Calculated properties

Within DFT (r2SCAN), Ta2V2N3 (Fmmm) (remark: doubtful) is found to have a ΔE_mix vs. I4/mmm V4N3 and I4/mmm Ta4N3 of 17.44 meV atom⁻¹.